Simulation summary

According to r²SCAN+rVV10, near-interface oxygen vacancy in a-Al2O3/a-SiO2 (6.1 Å into the amorphous SiO2 from interface 1, total charge 0, reaction: among the atoms of Si-Si + HF, a step that breaks F-H and forms Si-H and Si-F) (remark: one path at one site in one model; may include a change elsewhere in the stack; not checked against measurements) has an EFS relative to neutral site + HF(g) of -4.53 eV.